Task: estimate the HSE06 result for S substituting for Se (SSe) (site 4 of 7) in Pb<sub>6</sub>Sn<sub>2</sub>Se<sub>7</sub>Te (space group Pm, #6) (1 in 14).
Answer: theoretical widest gap near the Fermi level 0.649 eV and theoretical gap between filled and empty levels 0.649 eV